Computed values

[MN15-L] NiAs-type aluminum phosphide: D(E) averaged from about 0.2 eV below to about 0.2 eV above EF = 0.080 states/eV per atom
[vdW-DF-cx] MoO₂PSr in P4/mmm, pressurized to 4 GPa: atomic volume = 15.1 Å^3/atom
[r2SCAN meta-GGA] Mn-Fe-Pt-Ni compound Mn₂Fe₃Pt₂Ni₃ in P4/mmm (remark: doubtful): atomic volume = 12.8 Å^3/atom
[r2SCAN meta-GGA] Rh-Pd compound Rh₂Pd₃ in R3̄m, pressurized to 4 GPa: atomic volume = 14.2 Å^3/atom
[SOGGA11] S₂SeY₂ in C2: E_form = -2.05 eV/atom
[PET-OMat-S (machine-learned potential)] zirconium platinum cobalt silicide (Zr₂PtCo₃Si₄) in P4̄m2: E_form = -0.83 eV/atom
[AM05] dimanganese nitride in P3̄1m, parallel spins: maximum local spin moment = 1.571 μ_B; vs experiment: Mn2N (orthorhombic, Pbcn): ordered moment 1.6 μB (for Mn, 120 K)
[vdW-DF-cx] Rb2MgHgF6 in Fm-3m: Hill shear modulus = 26.11 GPa, polycrystalline Young's modulus (Hill) = 68.33 GPa, elastic constant C11 = 111.6 GPa, elastic constant C12 = 33.52 GPa, elastic constant C44 = 19.83 GPa
[PET-OMat-S (machine-learned potential)] V2TiSi2C5 in P3m1: elastic constant C44 = 30.72 GPa, Poisson's ratio from the Hill-averaged bulk and shear moduli = 0.350, polycrystalline P-wave velocity = 8.356 km/s, S-wave velocity of the polycrystalline material = 4.014 km/s, Debye temperature from elastic constants = 595.3 K
[BEEF-vdW] Ir-Pt-Pd-Al compound Ir₃PtPd₃Al in C2/c (remark: doubtful: it includes the strain energy of another functional's geometry): E_form = -0.10 eV/atom
[PET-OMat-S (machine-learned potential)] Ni-Au compound NiAu₈ in I4/mmm, -2% uniaxial strain parallel to [100]: atomic volume = 17.1 Å^3/atom
[GGA-PBEsol] PSiTa in P4/nmm: atomic volume = 14.8 Å^3/atom
[vdW-DF3-opt1] InSiTe₃ in P3̄1m: calculated minimum vertical band gap = 0.629 eV
[PET-OMAD-S (machine-learned potential)] Be₃Pb₃S₂Se₄ in Cm, +0.75% uniaxial strain parallel to [010]: E_strained − E_unstrained = 0.227 meV/atom, uniaxial tensile stress (negative in compression) = 0.419 GPa
[WC] FO₃Pb₂Sc in P4/nmm: E_form = -2.32 eV/atom
[r2SCAN+rVV10] molybdenum cobalt nickel silicide (Mo₃Co₂NiSi₃) in P3m1: calculated band gap Eg = 0.00 eV
[PBEsol+U+D4] Na2PuCl6 in C2/m (remark: doubtful): direction-averaged hole mass mh (harmonic mean) = 2.020 m0
[HSE06 hybrid DFT] Li₂S₄SbY in I4̄m2: calculated minimum vertical band gap = 0.328 eV
[GGA-PBEsol] Ta-W-Mo compound Ta₃W₃Mo₂ in Immm: atomic volume = 16.2 Å^3/atom
[r2SCAN meta-GGA] Tl4AsP3S8Se8 in C2: E_form = -0.20 eV/atom
[GGA-PBEsol] zinc hafnium oxide (ZnHfO₃) in R3c: D_calc = 8.492 g/cm³, average nearest-neighbour interatomic distance = 2.003 Å, a-axis length = 5.264 Å, unit-cell edge length c = 14.27 Å, average distance from the Hf site to its 6 nearest neighbors = 2.078 Å
[GW (G₀W₀@r2SCAN)] β-silicon carbide: calculated band gap Eg = 2.40 eV; vs experiment: band gap 2.39 eV (3C)
[HSE06 hybrid DFT] Pb4CdS4Te in I4/m, +1% uniaxial strain along [100], other dimensions held: calculated band gap Eg = 1.27 eV
[GGA-PBEsol] AlIn₃NSb₃ in P3m1: E_form = 0.18 eV/atom